At the DD-r2SCAN level, a substitutional Ni atom (NiSi) in diamond cubic silicon (total magnetic moment 1 μB for q = +1 and 0 μB for q = 0) (remark: the spin is unsure; a lower electronic state was found; such values missed their lab check) shows an emission linewidth at 0 K for electron capture by the +1 charge state of 0.10 eV.
According to r2SCAN meta-GGA, Rh in an interstitial position (Rh<sub>i</sub>) in monoclinic hafnium oxide [P2<sub>1</sub>/c, monoclinic] (total magnetic moment 0 μB for q = +1 and 1 μB for q = 0) (remark: one charge is never the lowest (negative U); the host also self-traps holes; such values missed their lab check) has an emission linewidth at 0 K for hole capture by the 0 charge state of 0.51 eV.
At the r2SCAN meta-GGA level, Ti replacing Si complexed with a vacant C site (TiSi–VC) in 4H-silicon carbide [P6<sub>3</sub>mc, hexagonal] (hk pair with h on the C sublattice and k on the Si sublattice, net magnetic moment 1 μB when the charge is -1 and 0 μB when it is -2) (remark: such values missed their lab check) shows an emission linewidth at 0 K for hole capture by the -2 charge state of 0.38 eV.
At the r2SCAN meta-GGA level, B in an interstitial position (B<sub>i</sub>) in zinc-blende SiGe (atomically ordered alloy, net magnetization 0 μB/cell (q = +1), 1 μB/cell (q = 0), metastable structure at q = 0) (remark: one charge is never the lowest (negative U); such values missed their lab check) shows an emission linewidth at 0 K for hole capture by the 0 charge state of 0.17 eV.
According to DD-r2SCAN, Pt replacing Hf (PtHf) in monoclinic HZO [Pc, monoclinic] (total magnetic moment 0 μB for q = 0 and 1 μB for q = -1) (remark: the host also self-traps holes; such values missed their lab check) has an emission linewidth at 0 K for hole capture by the -1 charge state of 0.48 eV.
According to DD-r2SCAN, Cd replacing Si (CdSi) in β-silicon nitride (total magnetic moment 1 μB for q = -1 and 0 μB for q = -2) (remark: such values missed their lab check) has an emission linewidth at 0 K for electron capture by the -1 charge state of 0.62 eV and an emission linewidth at 0 K for hole capture by the -2 charge state of 0.56 eV.
According to HISS, As replacing Si complexed with a vacant O site (AsSi–VO) in alpha-quartz silica [P3<sub>2</sub>21, trigonal] (total magnetization (μB): 0 for q = +1, 1 for q = 0, metastable minimum for q = +1) (remark: such values missed their lab check) has an emission linewidth at 0 K for electron capture by the +1 charge state of 0.59 eV and an emission linewidth at 0 K for hole capture by the 0 charge state of 0.59 eV.
At the HISS level, Li replacing Ga (LiGa) in monoclinic gallium oxide (Ga site, CN = 6 (O), d<sub>avg</sub> = 2.00 Å, M = 1 μB (q = -1), 0 μB (q = -2), metastable at q = -1) (remark: such values missed their lab check) shows an emission linewidth at 0 K for electron capture by the -1 charge state of 0.62 eV.
At the HISS level, a substitutional O atom (OGe) in germanium-I (total magnetic moment 0 μB for q = 0 and 1 μB for q = -1) (remark: it has rearranged away from the named sites; such values missed their lab check) shows an emission linewidth at 0 K for electron capture by the 0 charge state of 0.09 eV and an emission linewidth at 0 K for hole capture by the -1 charge state of 0.09 eV.
At the HSE06 hybrid DFT level, Cd replacing Ga complexed with a vacant N site (CdGa–VN) in wurtzite gallium nitride (total magnetic moment 1 μB for q = +1 and 0 μB for q = 0) (remark: one charge is never the lowest (negative U); such values missed their lab check) shows an emission linewidth at 0 K for electron capture by the +1 charge state of 0.40 eV.